1. reaction Rh(acac)(cod)* → Rh(cyclo[CCH2CH2CHCHCH2CH2CH])(acac)* + H* on Rh(211) precovered with 7.3 CO per nm², 1.78 nm² cell, acac: acetylacetonate, cod: 1,5-cyclooctadiene: RPBE//rev-vdW-DF2 TS energy vs. gas-phase reactant 3.26 eV, coverage-induced shift of the transition-state energy from its clean-surface value, both relative to the gas phase 3.14 eV
2. dissociation of adsorbed MoF6 into MoF5* and F* on Si-terminated Mo3Si(110) bearing 3.0 N(CH3)2 per nm², lateral cell area: 1.35 nm²: RPBE//rev-vdW-DF2 (remark: the layer rearranges into a higher form than its reference, and a lower one may exist; any barrier to entering the layer is left out) TS energy vs. gas-phase reactant 0.15 eV
3. reaction Ru(cod)(CO)3* → Ru(cod)(CO)2* + CO* on Ru(0001) precovered with 7.5 CO per nm², 1.59 nm² cell, cod: 1,5-cyclooctadiene: r2SCAN+rVV10//rev-vdW-DF2 (remark: the same calculation in rev-vdW-DF2 missed its lab check on clean surfaces' barriers) TS energy vs. gas-phase reactant -4.13 eV
4. reaction Ir(C2H4)2(acac)* → Ir(C2H4)(acac)* + C2H4* on Ir(211) precovered with 2.2 Si per nm², 1.82 nm² cell, acac: acetylacetonate: r2SCAN+rVV10//rev-vdW-DF2 (remark: the same calculation in rev-vdW-DF2 missed its lab check on clean surfaces' barriers; only an estimate, as no saddle converged) TS energy vs. gas-phase reactant -3.66 eV
5. I abstraction from CH3CH2I* forming C2H5* and I* on Mo(110) functionalized with 2.3 acac per nm², 1.75 nm² cell, acac: acetylacetonate: rev-vdW-DF2 (remark: this method missed its lab check on clean surfaces' barriers; the layer has a lower arrangement that the search missed; any barrier to entering the layer is left out) TS energy vs. gas-phase reactant -0.29 eV
6. SiH2I2* → SiHI2* + H* on a RuSi(110) slab (CsCl type, Ru/Si-terminated) with a preadsorbed Cl coverage of 7.2 nm⁻², lateral cell area: 0.97 nm²: RPBE//rev-vdW-DF2 (remark: the surface itself rearranges; the layer rearranges into a higher form than its reference, and a lower one may exist; any barrier to entering the layer is left out) TS energy vs. gas-phase reactant 2.10 eV
7. SiHCl3* → SiCl3* + H* on Co/Si-terminated CoSi(100) with 1.3 iPr-amd per nm², 1.56 nm² cell, iPr-amd: N,N'-diisopropylacetamidinate: RPBE//rev-vdW-DF2 (remark: any barrier to entering the layer is left out) TS energy vs. gas-phase reactant 1.60 eV
8. reaction Al(N(CH3)2)3* → Al(N(CH3)2)2* + N(CH3)2* on Al-terminated θ-CuAl2(001) precovered with 2.2 dmap per nm², 1.83 nm² cell, dmap: 1-dimethylamino-2-propoxide: r2SCAN+rVV10//rev-vdW-DF2 (remark: the same calculation in rev-vdW-DF2 missed its lab check on clean surfaces' barriers; the surface itself rearranges; the layer rearranges into a higher form than its reference, and a lower one may exist; any barrier to entering the layer is left out) TS energy vs. gas-phase reactant 0.07 eV
9. the reaction SiH3Cl* → SiH3* + Cl* on Si-terminated TaSi2(10-12) precovered with 7.9 CH3 per nm², 1.53 nm² cell: r2SCAN+rVV10//rev-vdW-DF2 (remark: the same calculation in rev-vdW-DF2 missed its lab check on clean surfaces' barriers; the layer has a lower arrangement that the search missed; the barrier may be far too high, as the path may not begin at the reactant's lowest pose; the saddle has no imaginary mode on a rigid slab; the surface itself rearranges; further bonds break past the saddle) TS energy vs. gas-phase reactant 0.65 eV, coverage-induced shift of the transition-state energy from its clean-surface value, both relative to the gas phase 1.42 eV
10. Al(CH3CH(CH2)CH3)3* → Al(CH3CH(CH2)CH3)2* + CH3CH(CH2)CH3* step on RuAl(100), Al-terminated, with a preadsorbed O layer of 13.6 atoms nm⁻², lateral cell area: 1.61 nm²: r2SCAN+rVV10//rev-vdW-DF2 (remark: the same calculation in rev-vdW-DF2 missed its lab check on clean surfaces' barriers; the layer has a lower arrangement that the search missed; the saddle has no imaginary mode on a rigid slab; the surface itself rearranges; the layer rearranges into a lower form than its reference; the search may have missed a lower arrangement of the layer; may include a further rebuilding of the surface) TS energy vs. gas-phase reactant -2.81 eV
11. reaction Ni(CH2CHCH2)(Cp)* → Ni(CH2CHCH)(Cp)* + H* on Si-terminated NiSi2(111) precovered with 5.2 CH2CHCH2 per nm², lateral cell area: 1.15 nm²: optB88-vdW//rev-vdW-DF2 (remark: the same calculation in rev-vdW-DF2 missed its lab check on clean surfaces' barriers; the layer has a lower arrangement that the search missed; the surface itself rearranges; counts from the reactant's rearranged layer; the top may be too high, as its layer is in a higher form than the reactant's; the search may have missed a lower arrangement of the layer) TS energy vs. gas-phase reactant 1.23 eV
12. Si2Cl6* → SiCl2SiCl3* + Cl* elementary reaction on Si-terminated ZrSi2 ((021) facet, axes c < a < b): optB88-vdW//rev-vdW-DF2 (remark: the same calculation in rev-vdW-DF2 missed its lab check; DFT didn't follow the whole path) TS energy vs. gas-phase reactant -0.43 eV
13. reaction SiH3CH3* → CH3* + SiH3* on Si-terminated tetragonal MoSi2(112) precovered with 9.7 CO per nm², lateral cell area: 1.24 nm²: r2SCAN+rVV10//rev-vdW-DF2 (remark: the same calculation in rev-vdW-DF2 missed its lab check on clean surfaces' barriers; the layer has a lower arrangement that the search missed; the barrier may be too high, as the path starts above the reactants' lowest state; the surface itself rearranges; counts from the reactant's rearranged layer; the top may be too high, as its layer is in a higher form than the reactant's; may include a further rebuilding of the surface; only an estimate, as no saddle converged) TS energy vs. gas-phase reactant 2.48 eV